DFT results

- Al2Mo3Nb2Ta (C2): SevenNet-l3i5 (machine-learned potential) bulk modulus 186 GPa